First-principles data

Ba₂PBr in R3̄m, #166 by SevenNet-l3i5 (machine-learned potential) => C44 15.27 GPa, Poisson's ratio (Voigt–Reuss–Hill average) 0.253, v_L (polycrystal) 3.199 km s⁻¹, transverse acoustic velocity v_T in polycrystalline form 1.840 km s⁻¹, Debye temperature Θ_D from the average sound velocity 181.1 K